DFT results

Compound, Space group, Method, Ionisation energy of a hydrogen-like donor [meV], Effective Bohr radius of a hydrogenic donor [Å], Effective static dielectric constant seen by a point charge
Mg3CdS4, P-43m, DFT (r2SCAN), 85.5, 12.4, 6.8